First-principles data

We ran DFT (PBEsol) on intermetallic Pt<sub>2</sub>Fe<sub>5</sub>Pd<sub>3</sub> [P2/m] (keeping the Mn<sub>2</sub>Fe<sub>5</sub>Pd<sub>3</sub> lattice) and found that its mean nearest-neighbour (NN) spacing is 2.567 Å and its average Pt-site bond length (12 nearest neighbors) is 2.587 Å. We ran r2SCAN meta-GGA on X2-Y<sub>2</sub>SiO<sub>5</sub> [C2/c] (+1.5% equibiaxial strain in (010), other strain components zero) and found that its mean nearest-neighbour (NN) spacing is 1.857 Å, its min. Si–1NN distance is 1.626 Å and its largest Si–ligand distance in the first coordination shell is 1.651 Å. We ran r2SCAN meta-GGA on In<sub>4</sub>AlN<sub>4</sub>As [R3m] (ε = +2.4% along [0001], all other strain components zero) and found that its mean nearest-neighbour (NN) spacing is 2.148 Å, its min. Al–1NN distance is 1.882 Å and its largest Al–ligand distance in the first coordination shell is 2.120 Å. When intermetallic Pd<sub>2</sub>Co<sub>3</sub>Ni<sub>2</sub> [R3m] (-3% equibiaxial strain in (11-20), other strain components zero) is calculated with DFT (PBEsol), the mean nearest-neighbour (NN) spacing is 2.409 Å, the min. Co–1NN distance is 2.352 Å and the largest Co–ligand distance in the first coordination shell is 2.572 Å. We ran r2SCAN meta-GGA on Zn<sub>4</sub>AlGaO<sub>7</sub> (zinc aluminum gallium oxide) [P6<sub>3</sub>/mmc] (+3% equibiaxial strain in (0001), other strain components zero) and found that its mean nearest-neighbour (NN) spacing is 1.988 Å, its min. Zn–1NN distance is 1.998 Å and its largest Zn–ligand distance in the first coordination shell is 2.004 Å. When PbHfS<sub>3</sub> (lead hafnium sulfide) [R-3] ([11-20], [0001] shear strain component = +1.5%) is calculated with HSE06 hybrid DFT, the mean nearest-neighbour (NN) spacing is 2.577 Å, the min. S–1NN distance is 2.511 Å and the largest S–ligand distance in the first coordination shell is 2.576 Å. When Nb<sub>3</sub>PdO<sub>8</sub> (niobium palladium oxide) [Cm] (keeping the Nb<sub>3</sub>NiO<sub>8</sub> lattice) is calculated with r2SCAN meta-GGA, the mean nearest-neighbour (NN) spacing is 1.909 Å and the average Pd-site bond length (6 nearest neighbors) is 2.211 Å. We ran r2SCAN meta-GGA on intermetallic Ti<sub>3</sub>Ag<sub>3</sub>Co<sub>2</sub> [R-3m] (keeping the Ti<sub>3</sub>Ag<sub>3</sub>Pt<sub>2</sub> lattice) and found that its mean nearest-neighbour (NN) spacing is 2.840 Å and its average Co-site bond length (12 nearest neighbors) is 2.844 Å.